First-principles data

When the (001) surface of InGa2AlO6 (C2/c) (5.2 Å film) is calculated with MACE-MPA-0 (machine-learned potential), the surface energy γ is 0.97 J/m2.

We ran HSE06 on neutral Pd on the Sr site (Pd_Sr) in SrPdIn (No. 157) (27-atom cell, μ_i = μ_i(pure element)) (remark: doubtful: it includes the strain energy of another functional's geometry) and found that its defect formation energy is 0.90 eV.

When Ba2Ag4SbAs3 (No. 21) is calculated with HSE06, the D(E) averaged from about 0.4 eV below to about 0.4 eV above E_F is 0.242 states/eV per atom.

When Ca substituting for Sc (site 2 of 2) in YSc4In3N8 (P2/m) (1 in 12) is calculated with r2SCAN+SOC, the ΔE_sub is 3.12 eV.

We ran HSE06 on an Al atom occupying a Cd lattice site (Al_Cd) in a sheet of cadmium iodide (1/12 substitution) and found that its calculated largest E_g near the Fermi energy is 2.638 eV and its calculated highest occupied to lowest unoccupied eigenvalue gap is 0.000 eV.

We ran HSE06 on neutral Y on the Ni site (Y_Ni) (next to 12 Ni, 1 Si and 1 Y) in YNi11Si (No. 12) (26-atom cell, μ_i = μ_i(pure element)) (remark: doubtful: it includes the strain energy of another functional's geometry) and found that its defect formation energy is 0.82 eV.

When ZrRuCoGa(110) surface (No. 216) (thickness t = 8.6 Å) is calculated with PET-OMat-S (machine-learned potential), the surface energy γ is 1.84 J/m2.

We ran r2SCAN on CuIn2SbSe2 (No. 22) and found that its R(589 nm) is 28.43 %, its index of refraction n for 589 nm light is 3.149, its optical constant k at λ = 589 nm is 0.622, its index of refraction n for 193 nm light is 1.472 and its optical constant k at λ = 193 nm is 1.940.

We ran PBEsol on TaNi4Ga(100) surface (No. 12) (thickness t = 8.5 Å) and found that its surface energy γ is 2.05 J/m2.

We ran PBEsol on the (010) surface of Pd3As2 (Ibam) (20.5 Å film) and found that its work function Φ is 4.63 eV.

When neutral Mg on the Ag site (Mg_Ag) in Mg4RhPd2Ag (No. 166) (32-atom cell, μ_i = μ_i(pure element)) is calculated with revTPSS (remark: doubtful: it includes the strain energy of another functional's geometry), the defect formation energy is 0.49 eV.

We ran PBEsol on TaRu2In (No. 123) (remark: without LO-TO splitting) and found that its top zone-centre optical mode is 226 1/cm.